DFT results

Q: What does ωB97X-D3(BJ) give for the initial complex formed between WO(NH2)Cl3 and NH3 in the gas phase before protolytic cleavage to WO(NH2)2Cl2 and HCl (total electron spin 0)?
A: The distance between the W and Cl atoms whose bond is broken in the reaction is 2.45 angstrom, the tungsten-chlorine bond order from Mayer analysis for the bond that the reaction breaks is 0.86, the distance between the H and N atoms whose bond is broken in the reaction is 1.02 angstrom, the hydrogen-nitrogen bond order from Mayer analysis for the bond that the reaction breaks is 0.95, the d(W–N) for the bond formed by the reaction is 2.29 angstrom and the bond order (Mayer) of the W–N bond formed on going from reactants to products is 0.48.